Calculated properties

When wurtzite Al0.67Sc0.33N with 4.17% Y on the cation sublattice (zero stress, one Al30Sc16Y2N48 SQS supercell, coherent switching path through the planar layered-hexagonal structure) is calculated with HSE06 on r2SCAN+rVV10 geometries (remark: not checked against measurements), the ferroelectric switching energy barrier is 86.5 meV per formula unit.

When wurtzite GaN with La on 16.7% of the cation sites (stress-free, one quasi-random Ga40La8N48 cell, uniform polarization reversal through the layered hexagonal structure) is calculated with HSE06 on r2SCAN+rVV10 geometries (remark: not checked against measurements), the ferroelectric switching energy barrier is 399.3 meV per formula unit.